First-principles data

* Sr2Cu3O5 (Cmmm), double counting: following, kelvin: 600: PBEsol+DMFT at 600 K relative spectral weight of the magnetic ions at the poorer edge of that gap 0.0 %
* orthorhombic GeNCl (Pca2_1, orthorhombic): rev-vdW-DF2 volume per atom 19.9 Å³/atom
* D024 HfPd3: DFT-PBE calculated bandgap 0.00 eV
* NaNdTe2 (I41/amd): r2SCAN+rVV10 volume per atom 32.8 Å³/atom